{"compound": "tetragonal cerium vanadate", "space_group": "#141", "method": "HSE06 hybrid DFT", "magnetic moment [μB per atom]": 0.17}
{"compound": "Mn3PtAs", "space_group": "#115", "method": "r2SCAN meta-GGA", "magnetic moment [μB per atom]": 0.00}
{"compound": "FeCo9", "space_group": "#187", "system": "+4.5% uniaxial strain along [1-100]", "method": "DFT (PBEsol)", "magnetic moment [μB per atom]": 1.71}
{"compound": "La2TiFeO6", "space_group": "P4/mmm", "method": "DFT (PBE)", "magnetic moment [μB per atom]": 0.29}
{"compound": "Fe5Rh4Co", "space_group": "#83", "method": "DFT (PBEsol)", "magnetic moment [μB per atom]": 2.13}
{"compound": "Ta2Tc3Fe", "space_group": "P63/mmc", "method": "DFT (PBE)", "magnetic moment [μB per atom]": 0.00}
{"compound": "ScVZn2", "space_group": "#123", "system": "spins alternating (001) planes", "method": "DFT (PBEsol)", "magnetic moment [μB per atom]": 0.00}
{"compound": "MoReTe4", "space_group": "#187", "method": "vdW-DF-cx", "magnetic moment [μB per atom]": 0.02}
{"compound": "MnCo2Au", "space_group": "#25", "method": "DFT (PBEsol)", "magnetic moment [μB per atom]": 1.74}
{"compound": "K2Ag3FeO4", "space_group": "#72", "method": "r2SCAN meta-GGA", "magnetic moment [μB per atom]": 0.00}
{"compound": "nickel", "method": "DFT-LDA", "magnetic moment [μB per atom]": 0.63, "expt.": "saturation moment per atom = 0.61 μB (fcc, 298 K)"}
{"compound": "manganese selenide", "space_group": "#36", "method": "BLYP+U", "magnetic moment [μB per atom]": 0.00}
{"compound": "V3MoO6", "space_group": "#146", "method": "SCAN", "magnetic moment [μB per atom]": 0.61}
{"compound": "CoNiSi", "space_group": "#216", "method": "r2SCAN meta-GGA", "magnetic moment [μB per atom]": 0.68}
{"compound": "barium iron niobate", "space_group": "#123", "system": "+3% biaxial strain in the (001) plane", "method": "DFT (PBE)", "remark": "not the ground state", "magnetic moment [μB per atom]": 0.45}
{"compound": "Co3PtNi3", "space_group": "#160", "system": "+2% uniaxial strain along [0001]", "method": "revPBE", "magnetic moment [μB per atom]": 1.04}